DFT results

1. diamond cubic Si (space group Fd-3m), C on Si's site next to Zn on Si's site, charge 0, spin 1, about C3v symmetry, nucleus: Si with 4 Si at 2.36 Å, 5.95 Å from the atom with the most spin, mean of 6 alike: DD-PBE0 on HSE06 geometries (remark: the isotropic part lacks core polarization) isotropic ²⁹Si hyperfine coupling a -1.97 MHz, axial ²⁹Si hyperfine coupling b (A∥ = a + 2b) -1.16 MHz